Calculated properties

We ran LAK + Boltzmann transport with a constant mean free path on BiIn (P4/nmm, tetragonal) (r2SCAN structure) (remark: not checked against measurements; without dispersion, so weakly bound layers or chains may lie too far apart) and found that its orbital contribution to the transverse MR ratio (3-axis avg., B·λ = 100 T·nm) is 4.6 %, its orbital contribution to the transverse MR ratio (3-axis avg., B·λ = 1000 T·nm) is 110 %, its orbital Δρ/ρ (B ∥ I, three-axis average, Bℓ = 100 T nm) is 2.4 % and its orbital Δρ/ρ (B ∥ I, three-axis average, Bℓ = 1000 T nm) is 26 %.

When the Al self-interstitial (Al<sub>i</sub>) in Al<sub>2</sub>Cu (I4/mcm, tetragonal) is calculated with PBEsol + transition-state theory with r²SCAN vibrations (remark: the same calculation in r2SCAN missed its lab check on diffusion in compounds; its lowest form is Al on Cu's site plus Cu interstitial), the log₁₀ of the defect's own diffusivity parallel to c (cm²/s, not multiplied by defect concentration) at 300 °C is -10.6.

When Ge-Ge bond breaking in Ge(GeH<sub>3</sub>)(SiH<sub>3</sub>)(OH)-GeH<sub>3</sub> (cluster model of SiGe, etchant: HF, solvent: water) (3 further explicit waters, etchant at 1 mol/L, direct path with no adduct) is calculated with ωB97M-V/SMD//B3LYP-D4 (remark: this method missed its lab check), the complexation free energy at 25 °C (reactant complex minus separated reactants) is 18.0 kJ/mol, the free-energy barrier from the separated reactants for Ge–F bond formation and Ge–Ge bond cleavage with 2 hydrogen transfers at 25 °C is 131.5 kJ/mol and the Gibbs free energy change from the separated reactants to the product complex at 25 °C is 4.0 kJ/mol.

We ran HSE06 on tetragonal HfO<sub>2</sub>:Sc,Nb (P42/nmc, 12.5% Sc and 12.5% Nb relative to all cations) (stress-free, one quasi-random Hf24Sc4Nb4O64 cell) (remark: not checked against measurements; the tetragonal cell is distorted, and is tetragonal only on average) and found that its shortest cell edge in the pseudocubic setting is 5.049 Å, its second-longest pseudocubic lattice parameter is 5.060 Å and its largest pseudocubic lattice parameter is 5.224 Å.

We ran CCSD(T)//ωB97X-D3(BJ) on the silyl-transfer reaction InF<sub>3</sub> + SiH<sub>4</sub> → In(SiH<sub>3</sub>)F<sub>2</sub> + HF in the gas phase (remark: not checked against measurements; its basis overbinds saddles with such heavy atoms, so the barrier is probably too low) and found that its enthalpy barrier at 298 K with respect to the free reactants on the singlet potential energy surface is 87.7 kJ/mol.

When the exit-channel complex of the gas-phase SnCl<sub>2</sub> + Zn(C<sub>2</sub>H<sub>5</sub>)<sub>2</sub> → Sn(C<sub>2</sub>H<sub>5</sub>)Cl + Zn(C<sub>2</sub>H<sub>5</sub>)Cl ligand exchange (singlet) is calculated with PW6B95-D3(BJ)//ωB97X-D3(BJ) (remark: not checked against measurements), the enthalpy relative to the separated reactants at 298 K is -113.9 kJ/mol.

When the Cl dopant at the O site of amorphous In-Ga-O with cation ratio In:Ga = 1:2 (at an O site originally bonded to Ga at 1.87 Å, Ga at 1.88 Å, Ga at 2.04 Å) is calculated with r2SCAN (remark: a learned potential made the glass; not checked against measurements; one site in one model), the reaction energy for filling the oxygen vacancy with ½Cl<sub>2</sub> (charge state 0 → +1, Fermi level at the CBM, negative if favorable) is -2.36 eV and the reaction energy for filling the oxygen vacancy with ½Cl<sub>2</sub> (charge state +2 → +1, Fermi level at the CBM, negative if favorable) is -1.74 eV.

We ran PBE0-D3(BJ)//ωB97X-D3(BJ) on gaseous CrF5 (name: chromium pentafluoride) (remark: not checked against measurements) and found that its IE_v is 12.98 eV, its electron affinity at the fixed neutral geometry is 5.01 eV, its EA_ad is 5.48 eV and its VDE (anion) is 5.94 eV.

When one impact of a neutral 25 eV Ar atom on (100) surface of silicon, initially bare with p(2×2) buckled dimers, after addition of 13.5 fluorine atoms per square nanometer (incident along the normal, on a line that passes 1.99 Å from F 0.9 Å above the top and 1.23 Å from F 0.2 Å below the top, slab at 0 K) is calculated with r²SCAN+rVV10 on r²SCAN geometries (remark: not checked against measurements; one trajectory, not a mean), the total-energy difference, final state (relaxed slab, departed species at rest) minus initial state (undisturbed slab, free projectile) is 4.14 eV.

When the reaction Ti(CH3)* → Ti* + CH3* on Si-terminated C54-TiSi2(111) is calculated with r²SCAN+rVV10//rev-vdW-DF2 (remark: the same calculation in rev-vdW-DF2 missed its lab check), the barrier height from the adsorbed reactant to the transition state is 0.40 eV.

When a Si atom (bonded to 3 O at 1.63 to 1.64 Å and 1 Si at 2.27 Å; 1.1 Å from the defect's centre; 0.3 Å into the Si0.75Ge0.25 from the interface) at a regular Si-Si bond (charge 0; 1.4 Å into the Si0.75Ge0.25 from the interface) in a stack of SiO<sub>2</sub> on Si<sub>0.75</sub>Ge<sub>0.25</sub>(001) pseudomorphic to Si is calculated with PBEsol ΔSCF on HSE06 geometries (remark: atoms' shifts narrowly missed their lab check; one small model of the interface; the alloy is an ordered stand-in; atoms move off their sites; the frozen core made Si's shifts 12% too large in test molecules), the defect-induced shift in the Si 2p binding energy of the same atom is 1.04 eV, the initial-state contribution to the Si 2p core-level shift relative to the same atom without the defect is 0.59 eV and the contribution of final-state screening to the silicon 2p XPS shift compared with the same atom without the defect is 0.45 eV.

We ran LAK on r²SCAN geometries on Sc-substituted beta-Ga<sub>2</sub>O<sub>3</sub> (C2/m, Ga-site fraction 1.67%, dopant concentration 6.3×10²⁰ cm⁻³) (periodic array of neutral dopants, site beside 6 O, at the undoped r2SCAN lattice, no spin-orbit coupling) (remark: not checked against measurements) and found that its ΔE<sub>VBM</sub> (doped minus undoped, host cores aligned) is -0.007 eV, its fraction of spectral weight preserved at the valence band edge is 99 %, its scandium character of the valence band edge is 0.1 %, its CBM shift upon doping, with host-core alignment is 0.057 eV, its spectral weight retained by the conduction band edge is 98 % and its Sc-projected weight of the conduction-band edge is 0.3 %.

We ran CCSD(T)//ωB97X-D3(BJ) on the gas-phase dissociation GeMe3(NH2) → GeMe3 + NH2 (remark: not checked against measurements) and found that its bond dissociation energy at 0 K is 3.85 eV.

When SiCl<sub>2</sub>(OH)⁻ formation by electron attachment to gas-phase SiCl<sub>3</sub>(OH) with loss of a neutral chlorine atom is calculated with B2GP-PLYP-D3(BJ)//ωB97X-D3(BJ) (remark: not checked against measurements), the thermodynamic threshold energy at 0 K is 2.23 eV.

When Hf(NEt2)4 adsorbed on amorphous SiO2 with 4.1 Si-CH3 per nm² (coverage 0.34 per nm², intact) is calculated with ωB97M-V//r²SCAN+rVV10 (remark: not checked against measurements; one small patch, and a learned potential made the glass), the E<sub>ads</sub> (negative for stable adsorption) is -0.97 eV.

When a shorted capacitor of wurtzite Al0.67Sc0.33N (0001) on Pt(111) and under Ti-ended TiN(111) (8 cation planes thick, ordered alloy with zigzag chains of the rarer cation, fcc Pt and rock-salt TiN strained to fit the film, abrupt single-domain model) is calculated with PBEsol with a finer k-mesh on r²SCAN+rVV10 geometries (remark: not checked against measurements; the top electrode is strained by up to 5.6%), the energy per unit area for upward polarization relative to downward is 2.95 J m⁻².

We ran RPBE//rev-vdW-DF2 on the reaction C2H5* → C2H4* + H* on W(110) and found that its barrier height from the adsorbed reactant to the transition state is 0.31 eV.

When gaseous SnEt3Cl (name: chlorotriethyltin) is calculated with ωB97M-V without VV10//ωB97X-D3(BJ) (remark: not checked against measurements), the rotationally averaged electronic polarisability in the static limit is 19.2 Å^3.

We ran scalar-relativistic LDA on a pair of neutral Ga and Tl atoms in vacuum (lowest electronic state found, relative to the separate atoms) (remark: not checked against measurements; lacks spin-orbit coupling, which matters here) and found that its interatomic potential at 1.8 Å is 4.039 eV, its interatomic potential at 2 Å is 0.400 eV, its interatomic potential at 2.2 Å is -1.100 eV and its interatomic potential at 2.4 Å is -1.631 eV.

When gaseous PdI2 (name: palladium diiodide) is calculated with r²SCAN-D4//ωB97X-D3(BJ) (remark: not checked against measurements; probably a little low, as the bonds to iodine come out too short), the electron affinity at the fixed neutral geometry is 2.40 eV and the VDE (anion) is 3.70 eV.

We ran r2SCAN on an O atom (bonded to 2 In, 1 Ga and 1 Zn; 3.92 Å from the defect) at interstitial H (charge -1; as a hydroxyl; nearest metals In at 2.6 Å, In at 2.6 Å, In at 2.8 Å, Zn at 3.1 Å and In at 3.2 Å) in amorphous In-Ga-Zn oxide (In:Ga:Zn = 2:2:1) (remark: such values missed their lab check; a learned potential made the glass; metals trap two of the electrons, and in HSE06 such forms are almost never as stable as charge +1; includes a lasting rearrangement of the glass; the sign means little, as η is near 1) and found that its ¹⁷O quadrupolar coupling constant C_Q is 3.09 MHz and its quadrupole asymmetry parameter η is 0.93.

We ran RPBE//rev-vdW-DF2 on CN adsorbed on Si/Ti-terminated Ti<sub>5</sub>Si<sub>3</sub>(0001) (1.44 nm² cell) (remark: not checked against measurements; the surface itself rearranges; at best metastable in rev-vdW-DF2; its magnetic state may differ from rev-vdW-DF2's) and found that its average formation energy ΔE<sub>form</sub> per adsorbed species at 6.9 adsorbates/nm², with gaseous CH<sub>4</sub>, NH<sub>3</sub> and H<sub>2</sub> as references is 2.46 eV and its average formation energy ΔE<sub>form</sub> per adsorbed species at 8.3 adsorbates/nm², with gaseous CH<sub>4</sub>, NH<sub>3</sub> and H<sub>2</sub> as references is 2.58 eV.

We ran ωB97M-V//ωB97X-D3(BJ) on the gas-phase dissociative ionization e⁻ + GeHMe2 → GeHMe⁺ + CH3 + 2 e⁻ (remark: not checked against measurements) and found that its thermodynamic threshold energy at 0 K is 10.42 eV.

We ran optB88-vdW//rev-vdW-DF2 on CH<sub>3</sub>C(O)CHCCH<sub>2</sub> on the Si-terminated PtSi(011) surface (axes b < a < c) (remark: the same calculation in rev-vdW-DF2 missed its lab check) and found that its adsorption energy (negative values indicate binding) is -3.33 eV and its energy of formation from CH<sub>4</sub>(g), H<sub>2</sub>O(g) and H<sub>2</sub>(g) is 3.81 eV.

When the Σ11 (441)/(-2-25)[1-10] asymmetric tilt grain boundary in bcc Ta is calculated with r2SCAN (remark: not checked against measurements), the bulk cleavage energy on the grain boundary planes is 5.70 J m⁻².

We ran ωB97M-V//ωB97X-D3(BJ) on the addition channel of the gas-phase WOF<sub>4</sub> + HCl reaction leading to W(OH)ClF<sub>4</sub> (remark: not checked against measurements) and found that its enthalpy change of the reaction at 298 K is 0.2 kJ/mol, its reaction Gibbs free energy (T = 100 °C, p = 1 bar) is 46.6 kJ/mol, its reaction Gibbs free energy (T = 200 °C, p = 1 bar) is 59.2 kJ/mol, its reaction Gibbs free energy (T = 300 °C, p = 1 bar) is 71.7 kJ/mol and its reaction Gibbs free energy (T = 400 °C, p = 1 bar) is 84.0 kJ/mol.

We ran PBEsol on the band of the antisymmetric C-H stretch of CH3 bonded to Al and Si (one mode per cell) at the reacting site after the step SiMe3(NMe2) → SiMe3* + NMe2* on bare AlN(10-10) (0.9 nm² cell) (remark: not checked against measurements; the product may have lower forms; rough, from few k-points) and found that its integrated IR absorption intensity per cell, summed over both in-plane polarisations is 4.0 km/mol.

When C<sub>2</sub>H<sub>5</sub>* → CH<sub>3</sub>* + CH<sub>2</sub>* on Ni/Si-terminated NiSi(111) is calculated with harmonic transition-state theory on r²SCAN+rVV10//rev-vdW-DF2 (remark: the same calculation in rev-vdW-DF2 missed its lab check on barriers), the log₁₀ of the forward rate constant k<sub>f</sub> (s⁻¹) at 200 °C is -11.8, the log₁₀ of the forward rate constant k<sub>f</sub> (s⁻¹) at 300 °C is -7.5, the log₁₀ of the forward rate constant k<sub>f</sub> (s⁻¹) at 400 °C is -4.5 and the log10 of the reverse rate coefficient in s⁻¹ per surface site at 300 °C, for unit coverages of the reacting species is -12.4.

We ran HSE06 (relaxed in HSE06) on interstitial O in amorphous In-Ga-Zn oxide (In:Ga:Zn = 4:1:1) (at a site where it rests at charge 0 as a peroxide ion, with O bonded to In at 2.21 Å, In at 2.24 Å, and O bonded to In at 2.16 Å, In at 2.19 Å, In at 2.36 Å) (remark: a learned potential made the glass; not checked against measurements, and a related check on crystals missed; one site in one model; includes a lasting rearrangement of the glass) and found that its E<sub>CBM</sub> - E(0/1−) is 0.27 eV, its E<sub>CBM</sub> - E(1−/2−) is 1.09 eV, its E(0/1−) - E<sub>VBM</sub> is 1.99 eV and its E(1−/2−) - E<sub>VBM</sub> is 1.17 eV.

When a 5-layer stack of WS2 in AbA BcB AbA BcB CaC stacking (sites lettered from the bottom, anions in capitals) is calculated with HSE06-D3(BJ) on r²SCAN+rVV10 geometries (remark: not checked against measurements), the electrostatic potential difference (vacuum above minus vacuum below) is -96.9 mV and the out-of-plane 2D polarization (positive upward) is -0.858 pC/m.

When gaseous Si(NMe2)(OMe)2 (name: (dimethylamido)dimethoxosilicon) is calculated with B2GP-PLYP-D3(BJ)//ωB97X-D3(BJ) (remark: not checked against measurements), the IE_v is 7.06 eV, the ionization energy (adiabatic) is 5.53 eV, the electron affinity at the fixed neutral geometry is 0.31 eV, the EA_ad is 1.16 eV and the VDE (anion) is 2.02 eV.

When an In atom (bonded to 6 O; 3.73 Å from the defect) at interstitial H (charge +1; as a hydroxyl; nearest metals Ga at 2.3 Å, Ga at 2.5 Å, In at 3.2 Å, Ga at 3.4 Å and In at 3.5 Å) in amorphous InGaZnO4 (cooled at 270 K/ps) is calculated with HSE06 on r²SCAN geometries (remark: such values missed their lab check, which had only other elements; a learned potential made the glass; includes a lasting rearrangement of the glass), the indium-115 quadrupolar coupling C_Q is -185 MHz.